Calculated properties

thermal ALD cycle MoBr$_4$/purge/O$_2$/purge/H$_2$/purge for Mo growth on Mo(110), doses: 10 Pa for 2 s then 100 Pa for 10 s then 100 Pa for 10 s, with 5 s purges by a mean-field microkinetic model on r²SCAN+rVV10//rev-vdW-DF2 (worse than guessing on published processes) (remark: this model missed its lab check; saturation is unsure, as dense layers rebuild the surface; no growth of Mo; that may be false, as this functional puts deposition too far uphill) => net GPC (Mo, 400 °C) 0.00 atoms/nm²